Compound; Symmetry; Case; Theory; Remark; Result; observed
SnGe₁₁; Cm; Bi_{Sn}, 1 in 4; HISS; -; density of states within about 0.4 eV of the Fermi energy 0.134 states/eV per atom; -
Zr4NbC5; R-3m; neutral Zr vacancy (site 1 of 2), 30-atom cell, from the pure elements; PBEsol; -; defect formation enthalpy ΔHf 8.5 eV; -
CaPtPdGa₂; P4/nmm; neutral V_{Ga} (5-fold site), 30-atom cell; r²SCAN+D3(BJ); -; density of states within about 0.4 eV of the Fermi energy 0.403 states/eV per atom; -
Cs₂SnBr₄I₂; I4/mmm; (100) slab, 11.9 Å film; PBEsol; -; E_vac − E_CBM 5.3 eV; -
FeCu4Se3S; Cm; -; r²SCAN; -; net spin moment 0.4 μB per atom; -
AgGaO2; Pna21; -; HSE06; -; computed band gap 1.9 eV; band gap = 2.18 eV (β, cristobalite structure)
MnFe₆Al₅; Cmmm; -; PBEsol; -; "density of states within about 0.4 eV of the Fermi energy 1.201 states/eV per atom; spin polarisation of the electronic states near the Fermi level -18.69 %; G_VRH 119.1 GPa; Hill-averaged Young's modulus 297.0 GPa; max. atomic spin moment ms 1.843 Bohr magnetons; Poisson's ratio (Hill) 0.247"; -
Zr₃ZnIn₂; P4/mmm; (110) slab, 6.5 Å film; HSE06; -; density of states within about 0.2 eV of the Fermi energy 0.755 states/eV per atom; -
U₄ReOsAl₆; P-3m1; -; mBEEF; doubtful; average volume per atom 18 Å3/atom; -
TiNbCN; P-6m2; -; HISS; -; bulk modulus K 264 GPa; -
Ca₃SnSe₄; P4/mmm; -; LDA; doubtful: it includes the strain energy of another functional's geometry; formation energy per atom -1.7 eV atom⁻¹; -
NaPd₃Si₂; Imm2; neutral V_{Si} (site 2 of 2), 36-atom cell; HSE06; -; density of states within about 0.4 eV of the Fermi energy 0.224 states/eV per atom; -
PbCdSnS₃; P3m1; (11-20) slab, 4.0 Å film; PBEsol; -; computed lowest direct band-gap energy E_dir 1.943 eV; -
half-Heusler TiPtGe; F-43m; Mo_{Pt}, 1 in 8; LDA; doubtful: the moment doesn't fit the electron count, so bands are partly filled on this k-mesh; "computed largest spacing between adjacent energy levels near the Fermi level 0.496 eV; computed highest occupied to lowest unoccupied eigenvalue gap 0.000 eV"; -
CoNi₄Cu₃; P3m1; -; SOGGA; -; computed band gap 0.0 eV; -
Y3PSb2; I4/mmm; (100) surface, 8.4 Å film; r²SCAN+SOC; -; density of states within about 0.2 eV of the Fermi energy 0.202 states/eV per atom; -